First-principles data

LiAgCu2Cl4 in I-42m; r²SCAN; splitting of the top two valence bands: 0.00 eV
HgCdPCl2 in C2/m; r2SCAN+rVV10; splitting of the top two valence bands: 0.42 eV
glaserite-type K3LuV2O8; r²SCAN; splitting of the top two valence bands: 0.00 eV
Mo3Te4Se2 in P-6m2; r2SCAN+rVV10; splitting of the top two valence bands: 0.03 eV
copper germanium sulphide in Fdd2; r²SCAN; splitting of the top two valence bands: 0.03 eV
Tl3Ba2PaO6 in C2/m; r²SCAN; splitting of the top two valence bands: 0.27 eV
C8H16Cl2N2OPtS in P-1; r2SCAN+rVV10; splitting of the top two valence bands: 0.07 eV
Ca4Al6WO16 in I-4; r²SCAN; splitting of the top two valence bands: 0.05 eV
PmDyV2O8 in I-4m2; r²SCAN; splitting of the top two valence bands: 0.02 eV
Li3LaBi2S6 in C2/m; r²SCAN; splitting of the top two valence bands: 0.65 eV
C17H16O2S in P-1; r2SCAN+rVV10; splitting of the top two valence bands: 0.23 eV
ordered W0.5Mo0.5Te0.5Se1.5 in P3m1; r2SCAN+rVV10; splitting of the top two valence bands: 1.10 eV
C9H6FNO2 in P2_1/c; r2SCAN+rVV10; splitting of the top two valence bands: 0.00 eV
InCSO3F3 in P-1; r2SCAN+rVV10; splitting of the top two valence bands: 0.00 eV
La2GeTe in R3m; r2SCAN+rVV10; splitting of the top two valence bands: 0.24 eV
TiPdPb in F-43m; r²SCAN; splitting of the top two valence bands: 0.00 eV